{"compound": "m-HfO2", "system": "interstitial Ru, net spin 1 μB at charge +3 and 2 μB at charge +2", "method": "HISS + one-dimensional multiphonon theory with HSE06 coupling", "remark": "a lower electronic state was found; the spin is unsure; from an extrapolated curve; other routes probably dominate; such values missed their lab check badly, and real capture can be far faster", "direct multiphonon electron capture cross-section at 300 K, charge state +3 [cm²]": 5.8e-23}